Calculated properties

r2SCAN ΔSCF on r2SCAN+rVV10 geometries gives a C atom (bonded to 2 O and C, and to Si of the surface) of intact adsorbed acetic acid on clean (100) surface of silicon with p(2×2) ordering of buckled dimers (coverage 0.85 per nm²) (remark: not checked against measurements) a C 1s binding energy shift relative to C bonded to 2 O and C in gas-phase AcOH of -3.57 eV, an initial-state C 1s binding energy shift with respect to C bound to 2 O and another C in gaseous AcOH of -0.04 eV and a C 1s BE shift due to final-state effects (ref. C bound to 2 O and C in AcOH vapour) of -3.53 eV.
PBEsol ΔSCF on r2SCAN+rVV10 geometries gives a C atom (in C2H6Al; bonded to 3 H and Al, and to Al of the surface) of reacted AlMe2Cl (split into C2H6Al (on Al and O) and Cl (on Al)) on clean surface of Al2O3 in the amorphous phase (coverage 0.90 per nm²) (remark: not checked against measurements; one small patch, and a learned potential made the glass; other products may be lower) a C 1s core-level shift with respect to C bound to 3 H and Al in gaseous dimethylaluminum chloride of 0.57 eV.
HSE06 ΔSCF on r2SCAN geometries gives C on Si's site next to F on O's site in α-quartz SiO2 (P3221) (charge -1, atom: C with 3 O at 1.41 to 1.46 Å and 1 Si at 2.15 Å, part of the defect) (remark: such values missed their lab check) a C 1s core-level binding energy shift relative to substitutional C on the Si site in charge state 0 of -3.99 eV.
PBEsol ΔSCF on r2SCAN+rVV10 geometries gives a C atom (in C2H7N, which has no bond to the surface; bonded to 3 H and N; one of 2 alike) of reacted Sn(NMe2)4 (split into C6H18N3Sn (on Ru) and C2H7N (with H from the slab, with no bond to the surface)) on Ru(0001) with 1 ML of H in fcc sites (coverage 0.99 per nm²) (remark: not checked against measurements; other products may be lower; a charge-transfer final state, so the main line may lie higher) a ΔBE(C 1s) relative to C bound to 3 H and N in TDMASn vapor after adding the pre-adsorption work function φ of -0.58 eV.
r2SCAN ΔSCF on r2SCAN+rVV10 geometries predicts that a C atom (in C2H6HfN; bonded to 3 H and N; one of 2 alike) of the adsorbed product of the step O-H* + (O)2Hf(NMe2)2* → (O)3Hf(NMe2)* + HNMe2 (earlier: Hf(NMe2)4 binds at O-H and loses NMe2 as HNMe2, then the grafted group loses NMe2 as HNMe2 to another O-H) on monoclinic HfO2(-111) hydroxylated to 2.3 bridged and 2.3 terminal OH groups/nm² (coverage 0.76 per nm²) (remark: not checked against measurements; the product may have lower forms) has a C 1s XPS chemical shift vs. C bonded to 3 H and one N in gaseous tetrakis(dimethylamido)hafnium of -0.53 eV, an initial-state component of the C 1s XPS chemical shift with respect to C bonded to 3 H and N in gaseous tetrakis(dimethylamido)hafnium of 0.09 eV and a final-state contribution to the C 1s binding energy shift relative to C bonded to 3 H and N in gas-phase Hf(NMe2)4 of -0.62 eV.
HSE06 ΔSCF on r2SCAN geometries gives an interstitial H atom adjacent to a P atom occupying a Si lattice site in 4H-silicon carbide (4H polytype, charge 0, on the Si site with 4 C at 1.89 to 1.90 Å, atom: C with 1 P at 1.84 Å and 3 Si at 1.89 to 1.92 Å, 1.8 Å from the defect) (remark: such values missed their lab check) a C 1s binding energy shift with respect to the corresponding site in the pristine bulk of 0.54 eV and a C 1s core-level binding energy shift relative to the average over C sites in the perfect crystal of 0.51 eV.
RPBE ΔSCF on r2SCAN+rVV10 geometries gives a C atom (in C8H10O2Ru; bonded to 3 H and C; one of 2 alike) of the adsorbed product of the step Ru(dmbd)(CO)3 → Ru(dmbd)(CO)2* + CO* (dmbd = 2,3-dimethylbutadiene) on adsorbate-free Co (0001) facet (coverage 1.19 per nm²) (remark: not checked against measurements; the product may have lower forms) a core-level C 1s binding-energy shift (relative to C bonded to 3 H and C in gaseous Ru(dmbd)(CO)3, after adding the adsorbate-free surface's work function) of -1.55 eV.
HSE06 ΔSCF on r2SCAN+rVV10 geometries predicts that a C atom (bonded to O and 2 C, and to O of the surface) of intact adsorbed hexafluoroacetylacetone (enol) on hydroxylated monoclinic ZrO2 (-111) facet with 4.5 μ-OH groups per nm² (coverage 0.75 per nm²) (remark: not checked against measurements; at best metastable, as a reacted form is lower; a bond of the surface opens) has a C 1s core-level shift vs. gas-phase hexafluoroacetylacetone (reference C bonded to O and 2 C, 1.31, 1.36 and 1.52 Å from its non-H neighbours) of -0.80 eV.
PBEsol ΔSCF on r2SCAN geometries predicts that an interstitial H atom adjacent to a C atom occupying a N lattice site in β-silicon nitride (charge 0, on the N site with 3 Si at 1.73 to 1.74 Å, atom: C with 1 H at 1.11 Å and 3 Si at 1.82 Å, part of the defect) (remark: such values missed their lab check) has a C 1s core-level binding energy shift relative to substitutional C on the Si site in charge state 0 of -6.03 eV.
r2SCAN ΔSCF predicts that substitutional O adjacent to substitutional Al in carbon (Fd-3m) (charge -1, atom: C with 3 C at 1.48 to 1.55 Å and 1 Al at 2.23 Å, 2.2 Å from the defect) (remark: such values missed their lab check) has a C 1s core-level shift relative to the perfect crystal of -3.67 eV, a C 1s initial-state CLS vs. defect-free bulk of -3.52 eV and a final-state contribution to the C 1s core-level shift relative to the perfect crystal of -0.15 eV.
PBEsol ΔSCF on r2SCAN+rVV10 geometries predicts that a C atom (bonded to 3 H and S) of intact adsorbed MeSO3H on Mo(110)-(2×1) with 0.5 ML of O in threefold hollow sites (coverage 0.89 per nm²) (remark: not checked against measurements; at best metastable, as a reacted form is lower) has a core-level C 1s binding-energy shift (relative to C bonded to 3 H and S in gaseous MeSO3H, after adding the adsorbate-free surface's work function) of -1.24 eV.
r2SCAN ΔSCF on r2SCAN+rVV10 geometries gives a C atom (bonded to 3 H and C) of intact adsorbed EtSH on adsorbate-free W (110) facet (coverage 0.88 per nm²) (remark: not checked against measurements; at best metastable, as a reacted form is lower; a charge-transfer final state, so the main line may lie higher) a core-level C 1s binding-energy shift (relative to C bonded to 3 H and C in gaseous EtSH, after adding the adsorbate-free surface's work function) of -0.68 eV and a final-state (screening) part of the C 1s shift (relative to C bonded to 3 H and C in gaseous EtSH, after adding the adsorbate-free surface's work function) of -1.93 eV.
HSE06 ΔSCF on r2SCAN+rVV10 geometries gives a C atom (in C2H6In; bonded to 3 H and In; one of 2 alike) of reacted InMe3 (split into C2H6In (on Ge) and CH3 (on Ge)) on clean (100) surface of germanium with p(2×2) ordering of buckled dimers (coverage 0.78 per nm²) (remark: not checked against measurements; other products may be lower) a C 1s XPS chemical shift vs. gas-phase In(CH3)3 (C bonded to 3 H and In) of -0.91 eV.